DFT results

aqueous cleavage of the Ge-Ge bond of Ge(OH)2-Ge on an edge of a ten-atom cage cut from germanium and capped with H, as on a (100) face (a cluster model of germanium) by HF, 3 extra explicit H2O, [etchant] = 1 M, associative pathway by PBE0-D3(BJ)/SMD//B3LYP-D4 (remark: this method missed its lab check; in ωB97M-V/SMD it lies below a neighboring minimum, so is no barrier from that side) => Gibbs free energy change at 25 °C from the isolated reactants to the third transition state (transfer of hydrogen) 116.0 kJ mol⁻¹, Gibbs free energy of the fourth transition state (H transfer) relative to the separated reactants at 25 °C 117.5 kJ mol⁻¹
aqueous reaction Si(NH2)2(OH)-NHSiH3 + H2PO4⁻ (Si–N scission, SiN_x cluster model), 3 extra explicit H2O, [etchant] = 1 M, associative pathway by ωB97M-V/C-PCM//B3LYP-D4 (remark: this method missed its lab check; the vibrations don't confirm a saddle) => ΔG(TS3, Si–N cleavage) vs. separated reactants at 25 °C 12.8 kJ mol⁻¹
the aqueous cleavage of the Si-H bond of Si(AsH2)(SiH3)(OH)-H (a cluster model of silicon with arsenic) by OH⁻, 3 further explicit waters, etchant at 1 mol/L, associative path by ωB97M-V/C-PCM//B3LYP-D4 (remark: this method missed its lab check; in ωB97M-V/SMD it lies below a neighboring minimum, so is no barrier from that side) => Gibbs free energy change at 25 °C from the isolated reactants to the third transition state (transfer of hydrogen) 12.1 kJ mol⁻¹
aqueous-phase Si–H bond breaking induced by OH⁻ in the Si(SiH3)(SnH3)(OH)–H cluster representing SiGeSn, 3 extra explicit H2O, [etchant] = 1 M, associative pathway by ωB97M-V/C-PCM//B3LYP-D4 (remark: this method missed its lab check; in ωB97M-V/SMD it lies below a neighboring minimum, so is no barrier from that side) => Gibbs free energy change at 25 °C from the isolated reactants to the third transition state (transfer of hydrogen) 13.5 kJ mol⁻¹